Computed values

According to r2SCAN+rVV10, Cs2Ag2NpSe4 [C2/m] has an EFG tensor eigenvalue Vzz for Cs of -6.74 ×10²¹ V/m², an asymmetry parameter of the electric field gradient at Cs of 0.17, a magnitude of the Cs quadrupole coupling constant of 0.559 MHz, a highest zero-field quadrupole resonance frequency of the Cs nuclei of 0.119 MHz, an EFG tensor eigenvalue Vzz for Ag of -1.30 ×10²¹ V/m² and an asymmetry parameter of the electric field gradient at Ag of 0.84. At the r²SCAN level, Y2FeGaC [P4/mmm] shows an EFG tensor eigenvalue Vzz for Y of -15.3 ×10²¹ V/m², an asymmetry parameter of the electric field gradient at Y of 0.28, an EFG tensor eigenvalue Vzz for Fe of -11.2 ×10²¹ V/m², an asymmetry parameter of the electric field gradient at Fe of 0.12, an EFG tensor eigenvalue Vzz for Ga of -0.79 ×10²¹ V/m² and an asymmetry parameter of the electric field gradient at Ga of 0.56. According to r²SCAN, Y6ZnSi2S14 [P3] has an EFG tensor eigenvalue Vzz for Zn of 0.132 ×10²¹ V/m², an asymmetry parameter of the electric field gradient at Zn of 0.00, a magnitude of the Zn quadrupole coupling constant of 0.390 MHz and a highest zero-field quadrupole resonance frequency of the Zn nuclei of 0.117 MHz. According to r2SCAN+U, SrMgNiF6 [P-31c] has an EFG tensor eigenvalue Vzz for F of 4.52 ×10²¹ V/m² and an asymmetry parameter of the electric field gradient at F of 0.94. At the r2SCAN+U+rVV10 level, MnI2·2H2O [C2/m] shows an EFG tensor eigenvalue Vzz for I of -11.9 ×10²¹ V/m², an asymmetry parameter of the electric field gradient at I of 0.91, a magnitude of the I quadrupole coupling constant of 198 MHz and a highest zero-field quadrupole resonance frequency of the I nuclei of 53.1 MHz. At the r2SCAN+rVV10 level, TaSeS [R3m] shows an EFG tensor eigenvalue Vzz for S of -2.74 ×10²¹ V/m², an asymmetry parameter of the electric field gradient at S of 0.00, a magnitude of the S quadrupole coupling constant of 4.59 MHz and a highest zero-field quadrupole resonance frequency of the S nuclei of 2.30 MHz. At the r2SCAN+rVV10 level, BaSrPtAl [R3m] shows an EFG tensor eigenvalue Vzz for Ba of -8.05 ×10²¹ V/m², an asymmetry parameter of the electric field gradient at Ba of 0.00, a magnitude of the Ba quadrupole coupling constant of 46.0 MHz, a highest zero-field quadrupole resonance frequency of the Ba nuclei of 23.0 MHz, an EFG tensor eigenvalue Vzz for Sr of -0.67 ×10²¹ V/m² and an asymmetry parameter of the electric field gradient at Sr of 0.00. At the r2SCAN+rVV10 level, Ag3AsSe4 [Pmn21] shows an EFG tensor eigenvalue Vzz for As of 0.45 ×10²¹ V/m², an asymmetry parameter of the electric field gradient at As of 0.82, a magnitude of the As quadrupole coupling constant of 3.42 MHz and a highest zero-field quadrupole resonance frequency of the As nuclei of 1.89 MHz. At the r²SCAN level, Li4Ba3Si2N6 [C2/m] shows an EFG tensor eigenvalue Vzz for Li of 0.31 ×10²¹ V/m², an asymmetry parameter of the electric field gradient at Li of 0.07, a magnitude of the Li quadrupole coupling constant of 0.301 MHz, a highest zero-field quadrupole resonance frequency of the Li nuclei of 0.151 MHz, an EFG tensor eigenvalue Vzz for Si of 4.11 ×10²¹ V/m² and an asymmetry parameter of the electric field gradient at Si of 0.50. At the r²SCAN level, Ba2Pd5Ge3 [Ibam] shows an EFG tensor eigenvalue Vzz for Ba of -4.08 ×10²¹ V/m², an asymmetry parameter of the electric field gradient at Ba of 0.93, a magnitude of the Ba quadrupole coupling constant of 23.3 MHz and a highest zero-field quadrupole resonance frequency of the Ba nuclei of 13.2 MHz. At the r2SCAN+rVV10 level, Na4Bi3VSe8 [R-3m] shows an EFG tensor eigenvalue Vzz for Bi of 5.96 ×10²¹ V/m², an asymmetry parameter of the electric field gradient at Bi of 0.37, a magnitude of the Bi quadrupole coupling constant of 60.8 MHz, a highest zero-field quadrupole resonance frequency of the Bi nuclei of 10.0 MHz, an EFG tensor eigenvalue Vzz for V of 1.11 ×10²¹ V/m² and an asymmetry parameter of the electric field gradient at V of 0.75. According to r2SCAN+rVV10, FrNa2SbS4 [I-42m] has an EFG tensor eigenvalue Vzz for Fr of -5.54 ×10²¹ V/m², an asymmetry parameter of the electric field gradient at Fr of 0.00, an EFG tensor eigenvalue Vzz for Na of 1.23 ×10²¹ V/m², an asymmetry parameter of the electric field gradient at Na of 0.00, a magnitude of the Na quadrupole coupling constant of 3.09 MHz and a highest zero-field quadrupole resonance frequency of the Na nuclei of 1.54 MHz. According to r²SCAN, Fr2NaCoH6 [P-3m1] has an EFG tensor eigenvalue Vzz for Fr of 23.9 ×10²¹ V/m², an asymmetry parameter of the electric field gradient at Fr of 0.00, an EFG tensor eigenvalue Vzz for Na of -3.74 ×10²¹ V/m², an asymmetry parameter of the electric field gradient at Na of 0.00, a magnitude of the Na quadrupole coupling constant of 9.40 MHz and a highest zero-field quadrupole resonance frequency of the Na nuclei of 4.70 MHz. At the r2SCAN+U level, MgMn6SiO12 [I41/acd] shows an EFG tensor eigenvalue Vzz for Mg of 2.41 ×10²¹ V/m², an asymmetry parameter of the electric field gradient at Mg of 0.56, a magnitude of the Mg quadrupole coupling constant of 11.6 MHz, a highest zero-field quadrupole resonance frequency of the Mg nuclei of 3.30 MHz, an EFG tensor eigenvalue Vzz for Si of -0.166 ×10²¹ V/m² and an asymmetry parameter of the electric field gradient at Si of 0.00. At the r²SCAN level, CeCuGe2 [Cmcm] shows an EFG tensor eigenvalue Vzz for Cu of 0.23 ×10²¹ V/m², an asymmetry parameter of the electric field gradient at Cu of 0.28, a magnitude of the Cu quadrupole coupling constant of 1.24 MHz and a highest zero-field quadrupole resonance frequency of the Cu nuclei of 0.628 MHz. At the r2SCAN+U level, ZnMnO3 [Pnma] shows an EFG tensor eigenvalue Vzz for Zn of -7.00 ×10²¹ V/m², an asymmetry parameter of the electric field gradient at Zn of 0.30, a magnitude of the Zn quadrupole coupling constant of 20.7 MHz, a highest zero-field quadrupole resonance frequency of the Zn nuclei of 6.09 MHz, an EFG tensor eigenvalue Vzz for Mn of 2.54 ×10²¹ V/m² and an asymmetry parameter of the electric field gradient at Mn of 0.94. At the r²SCAN level, InHfSbO6 [P-31c] shows an EFG tensor eigenvalue Vzz for O of 8.75 ×10²¹ V/m², an asymmetry parameter of the electric field gradient at O of 0.73, a magnitude of the O quadrupole coupling constant of 5.42 MHz and a highest zero-field quadrupole resonance frequency of the O nuclei of 1.50 MHz. At the r²SCAN level, DyPd2Ga [Pnma] shows an EFG tensor eigenvalue Vzz for Pd of -6.23 ×10²¹ V/m², an asymmetry parameter of the electric field gradient at Pd of 0.77, a magnitude of the Pd quadrupole coupling constant of 99.4 MHz, a highest zero-field quadrupole resonance frequency of the Pd nuclei of 27.3 MHz, an EFG tensor eigenvalue Vzz for Ga of 4.93 ×10²¹ V/m² and an asymmetry parameter of the electric field gradient at Ga of 0.10. At the r2SCAN+U level, TiMoF6 [C2/m] shows an EFG tensor eigenvalue Vzz for Ti of 8.09 ×10²¹ V/m², an asymmetry parameter of the electric field gradient at Ti of 0.01, a magnitude of the Ti quadrupole coupling constant of 48.3 MHz, a highest zero-field quadrupole resonance frequency of the Ti nuclei of 10.3 MHz, an EFG tensor eigenvalue Vzz for Mo of 3.82 ×10²¹ V/m² and an asymmetry parameter of the electric field gradient at Mo of 0.01. At the r²SCAN level, Pd5Te2 [C2/c] shows an EFG tensor eigenvalue Vzz for Te of 9.11 ×10²¹ V/m² and an asymmetry parameter of the electric field gradient at Te of 0.89. According to r²SCAN, TlBaScF6 [P312] has an EFG tensor eigenvalue Vzz for Tl of 10.1 ×10²¹ V/m², an asymmetry parameter of the electric field gradient at Tl of 0.00, an EFG tensor eigenvalue Vzz for Ba of 2.46 ×10²¹ V/m², an asymmetry parameter of the electric field gradient at Ba of 0.00, a magnitude of the Ba quadrupole coupling constant of 14.1 MHz and a highest zero-field quadrupole resonance frequency of the Ba nuclei of 7.03 MHz. At the r²SCAN level, AcAl2 [P6/mmm] shows an EFG tensor eigenvalue Vzz for Ac of 5.35 ×10²¹ V/m², an asymmetry parameter of the electric field gradient at Ac of 0.00, an EFG tensor eigenvalue Vzz for Al of 0.64 ×10²¹ V/m², an asymmetry parameter of the electric field gradient at Al of 0.00, a magnitude of the Al quadrupole coupling constant of 2.28 MHz and a highest zero-field quadrupole resonance frequency of the Al nuclei of 0.684 MHz. According to r²SCAN, Cs3Na(CO3)2 [P-3m1] has an EFG tensor eigenvalue Vzz for O of -13.0 ×10²¹ V/m², an asymmetry parameter of the electric field gradient at O of 0.90, a magnitude of the O quadrupole coupling constant of 8.02 MHz and a highest zero-field quadrupole resonance frequency of the O nuclei of 2.16 MHz. At the r2SCAN+rVV10 level, Rb2Sn2SeS2 [C2/m] shows an EFG tensor eigenvalue Vzz for Se of 37.4 ×10²¹ V/m², an asymmetry parameter of the electric field gradient at Se of 0.26, an EFG tensor eigenvalue Vzz for S of -7.09 ×10²¹ V/m², an asymmetry parameter of the electric field gradient at S of 0.91, a magnitude of the S quadrupole coupling constant of 11.9 MHz and a highest zero-field quadrupole resonance frequency of the S nuclei of 6.72 MHz.